DFT results

DFT (r2SCAN) run on Sc3Co2Cd (space group P4/mmm) finished: net magnetic moment = 0.00 μB/atom
DFT (r2SCAN) run on CaNi3B2 (space group P6422) finished: states at the Fermi level = 0.30 per eV per atom
r2SCAN+rVV10 shifted to the HSE06 gap run on Tl2MgSn2S6 (space group C2/m) finished: refractive index at long wavelengths = 2.69, electronic permittivity = 7.26, refractive index at 589 nm = 3.07, birefringence at long wavelengths = 0.230, birefringence at 589 nm = 0.558, onset of direct absorption at 1 per μm = 2.19 eV
DFT (r2SCAN) run on La5Rh2Sn (space group I4/mcm) finished: log moment slope with log volume = 1.82, hydrostatic bulk modulus = 49.3 GPa